First-principles data

Q: What does HSE06 hybrid DFT give for an O atom (bonded to 2 Si at 1.62 Å with an angle of 152°; 5.4 Å into the amorphous SiO2 from the interface) in a stack of crystalline Si(110) with a nitrided SiO2 overlayer (remark: one small model of the interface)?
A: The ground-state IAO charge of O is -0.91 e.